First-principles data

scalar-relativistic PBE0 run on single gas-phase pair of neutral Na and Fe atoms, lowest-lying state found, central collision (b = 0), energy in the centre-of-mass frame (remark: not checked against measurements) finished: distance of closest approach at 1000 eV = 0.4151 Å, distance of closest approach at 3000 eV = 0.2696 Å
scalar-relativistic PBE0 run on an isolated pair of neutral Li and V atoms, lowest electronic state found, head-on collision, by centre-of-mass energy (remark: not checked against measurements) finished: distance of closest approach at 1000 eV = 0.2555 Å, distance of closest approach at 3000 eV = 0.1415 Å